Compound  Space group  Theory  Result
Ca4SiN4  P21/c, No. 14  DFT-r2SCAN  Fröhlich α (electrons) 1.39; polaron binding energy E_pol (electron) 88 meV; electron-polaron mass m_pol 0.70 m₀; hole Fröhlich parameter αh 3.83; Eb (hole polaron) 255 meV; average LO phonon energy 62 meV
H-LaBO3  P21/m, No. 11  DFT-r2SCAN  Fröhlich α (electrons) 5.94; hole Fröhlich parameter αh 4.55; Eb (hole polaron) 271 meV; average LO phonon energy 56 meV